Calculated properties

| formula | symmetry | case | theory | remark | result |
|---|---|---|---|---|---|
| ScPd2Cd | No. 225 | - | MS1 | - | DOS within ~0.2 eV of E_F 0.533 states/eV per atom; average Fermi velocity 6.759 10⁵ m/s |
| C12H12S4 | P21/c | at 1 GPa | HSE06+D3(BJ) | - | calculated bandgap 2.27 eV |
| CoNiAl3 | No. 44 | - | DFT-LDA | - | DOS within ~0.2 eV of E_F 0.623 states/eV per atom |
| Mg7MnO8 | No. 123 | -0.5% [110] uniaxial strain | MACE-MPA-0+D3(BJ) (machine-learned potential) | - | strain-induced change in total energy 0.199 meV atom⁻¹; σ (uniaxial, tension positive) -1.329 GPa |
| C24H12 | No. 14 | at p = 2 GPa | r2SCAN+D3(BJ) | without LO-TO splitting | highest Γ-point phonon frequency 3240 cm-1 |
| Pb3CdSe2Te2 | No. 166 | - | SevenNet-0 (machine-learned potential) | - | bulk modulus 43 GPa |
| Ga2O3 | Pnma | +2.25% uniaxial strain along [100] | r2SCAN+D3(BJ) | - | maximum distance from Ga to its first-shell neighbors 1.985 angstrom; mean strain normal to the load axis -0.677 % |
| Zr3Rh2PdAlIn2 | Amm2 | -2% biaxial strain in the (001) plane | r2SCAN meta-GGA | - | unit-cell edge length a 3.365 angstrom; b-axis lattice constant 12.81 angstrom; c lattice constant 7.571 angstrom; density ρ 8.572 g/cm^3; average nearest-neighbor distance 2.670 angstrom; shortest Al–neighbor distance in the first coordination shell 2.507 angstrom |